According to DFT-PBE, orthorhombic Tl<sub>2</sub>AuNiSn<sub>2</sub> [Pna2<sub>1</sub>] has a net magnetization of 0.00 μB/atom. According to DFT-PBE, MnFe2PdNi8 [Pmmm] has a net magnetization of 1.20 μB/atom. According to LAK, tetragonal La<sub>2</sub>MnHfO<sub>6</sub> [P4/mmm] (at 6 GPa) has a mean density of states in a window of roughly ±0.2 eV centred on E<sub>F</sub> of 0.293 states/eV per atom, an electron spin polarization in an energy window around E<sub>F</sub> of -4.45 % and a largest local spin magnetic moment μ<sub>spin</sub> of 3.910 Bohr magnetons. At the DFT-PBEsol level, cubic Na<sub>3</sub>YBr<sub>6</sub> [Fm-3m] (remark: doubtful) shows a hole effective mass m<sub>h</sub>* harmonically averaged over directions of 1.336 m_0. According to PET-OMat-S (machine-learned potential), LaVZn2 [P4/mmm] (remark: not the ground state) has a bulk modulus B of 54 GPa. At the DFT-PBEsol level, HfTi7N8 [P2/m] (-0.5% biaxial strain in the (100) plane) shows a length of lattice vector a of 5.221 angstrom, a cell parameter along the b axis of 2.989 angstrom, a lattice parameter c of 9.909 angstrom, a density ρ of 6.821 g cm⁻³, an avg. NN distance r<sub>NN</sub> of 2.099 angstrom and a shortest Ti nearest-neighbour distance of 2.084 angstrom. According to PET-OMat-S (machine-learned potential), zinc-blende GaN [F-43m] ((110) biaxial strain, ε = +1.2%) has a strain energy of 3.959 meV per atom and an average of the two in-plane principal stresses (tension taken as positive) of 4.389 GPa. At the PET-MAD-S 1.6 (machine-learned potential) level, rhombohedral LiAgH<sub>3</sub> [R3c] (remark: without LO-TO splitting) shows a highest phonon wavenumber at q = 0 (without LO–TO splitting) of 1405 1/cm.